Simulation summary

1. IrHF5* on Ir(111): rev-vdW-DF2 (remark: some starts fell apart, so it may be short-lived) shortest bond from adsorbate Ir to surface Ir 2.71 Å, shortest bond from adsorbate F to surface Ir 2.11 Å, shortest bond from adsorbate H to surface Ir 1.70 Å, longest Ir-F bond length within the adsorbate 2.03 Å, Ir-H bond length within the adsorbate 1.75 Å